Calculations on a free-standing HfO2 slab (parent phase: polar orthorhombic Pca21, orientation: (100), cation layers: 6) (polar axis c, 1×2 cell, bare, doped with 1 Y for Hf and 1 interstitial H per 51 Å² cell, dopants in the outermost cation layer) with r2SCAN on r2SCAN+rVV10 geometries (remark: the same calculation in r2SCAN+rVV10 missed its lab check; the doped film is only metastable; the doped film is only metastable with the dopants in the middle) yield a segregation energy ΔE_seg (zero for Y at the film centre, negative = more stable) of -1.762 eV per Y.